Task: estimate the r2SCAN+D3(BJ)-ATM result for K2PdF3Cl [Amm2] (remark: without LO-TO splitting).
Answer: top zone-centre optical mode 518 cm⁻¹

Task: estimate the vdW-DF-C09 result for YSeCl [F-43m] (remark: without LO-TO splitting).
Answer: top zone-centre optical mode 198 cm⁻¹

Q: What does SOGGA11 give for Zr2As [I4/mmm] (at 16 GPa) (remark: without LO-TO splitting)?
A: The top zone-centre optical mode is 290 cm⁻¹.

Q: What does PBEsol give for ZrRhPdAu [Pmmm] (-1.6% uniaxial strain along [010]) (remark: without LO-TO splitting)?
A: The top zone-centre optical mode is 202 cm⁻¹.

Q: What does r²SCAN give for CaAuP [P6_3/mmc] (remark: without LO-TO splitting)?
A: The top zone-centre optical mode is 239 cm⁻¹.

Q: What does WC give for Cs4H2ClBr [P2/m] (at 6 GPa) (remark: without LO-TO splitting)?
A: The top zone-centre optical mode is 855 cm⁻¹.

Task: estimate the PET-OMAD-S+D3(BJ) (machine-learned potential) result for RbScPH [P6_3mc] (remark: without LO-TO splitting).
Answer: top zone-centre optical mode 1347 cm⁻¹

Task: estimate the AM05 result for PdSn [P6_3/mmc] (remark: without LO-TO splitting).
Answer: top zone-centre optical mode 221 cm⁻¹